Computed values

[transition-state theory on HSE06-D3(BJ)//r2SCAN+rVV10] a-SiO2 slab with 4.1 surface OH per nm², reaction O-H* + Ru(EtCp)2 → O-Ru(EtCp)* + EtCpH (Ru(EtCp)2 = bis(ethylcyclopentadienyl)ruthenium) at a full inhibitor layer of acetylacetone (enol) (bound by Hacac → C5H7O2* + H*; 0.7 per nm²), 1.45 nm² supercell, gas pressure 10 Pa (remark: not checked against measurements; one patch of a glass that a learned potential made; the slab has a lower form; with estimated vibrations): Arrhenius activation energy referenced to the adsorbed state at 250 °C = 2.15 eV, decadic logarithm of the rate coefficient in s⁻¹ for reaction out of the adsorbed state at 250 °C = -9.6, log10 of the reverse rate constant in s⁻¹ at 250 °C = 2.7, Arrhenius activation energy for desorption of the gaseous product at 250 °C = 1.85 eV, log10(k_des/s⁻¹) of the gaseous product at 250 °C = -0.1, log10 of the forward rate per site in s⁻¹ at 250 °C, ignoring the reverse reaction = -13.8